Computed values

| Formula | Symmetry | Method | Remark | Result | expt. |
|---|---|---|---|---|---|
| Zr4Cu3 | I4/mmm | r²SCAN | the magnetic order is undecided | largest local moment 0.40 Bohr magnetons; saturation magnetization 0.00 T; absolute DOS spin polarization at EF 0.00 %; magnetic energy difference ΔE = E_other − EFM (lowest-energy other order) -3 meV per magnetic atom | - |
| Cu3InO6 | Cmmm | r²SCAN+U | - | largest local moment 0.94 Bohr magnetons; saturation magnetization 0.00 T; magnetic energy difference ΔE = E_other − EFM (lowest-energy other order) -26 meV per magnetic atom | - |
| Fe1 Mn1 Sn4 | No. 97 | r²SCAN+rVV10 | - | largest local moment 3.36 Bohr magnetons; saturation magnetization 0.00 T; absolute DOS spin polarization at EF 0.00 %; magnetic energy difference ΔE = E_other − EFM (lowest-energy other order) -56 meV per magnetic atom | - |
| spinel ZFO | No. 227 | HSEsol | - | largest local moment 4.04 Bohr magnetons; saturation magnetization 1.59 T | ordered moment 4 μB (spinel, for Fe, extrapolated to 0 K); ZnFe2O4 (spinel, Fd-3m): saturation magnetisation 0.088 T (film, nanostructure, sputtered, annealed 500 C in air, nanocrystalline, residual cation disorder, field in plane) |
| Sc3GaS | Pnma | r²SCAN | the magnetic order is undecided | largest local moment 0.13 Bohr magnetons; saturation magnetization 0.08 T; absolute DOS spin polarization at EF 3 % | - |
| Co3 Sc2 Si1 | No. 194 | r²SCAN | - | largest local moment 1.44 Bohr magnetons; saturation magnetization 0.00 T; absolute DOS spin polarization at EF 0.00 %; magnetic energy difference ΔE = E_other − EFM (lowest-energy other order) -6 meV per magnetic atom | - |
| Cr1 F7 Mg1 Sr1 | No. 14 | r²SCAN+U | the magnetic order is undecided | largest local moment 2.39 Bohr magnetons; saturation magnetization 0.29 T; magnetic energy difference ΔE = E_other − EFM (lowest-energy other order) 0.0 meV per magnetic atom | - |
| O3 Rb2 V1 | No. 64 | r²SCANh | - | largest local moment 0.66 Bohr magnetons; saturation magnetization 0.00 T; magnetic energy difference ΔE = E_other − EFM (lowest-energy other order) -55 meV per magnetic atom | - |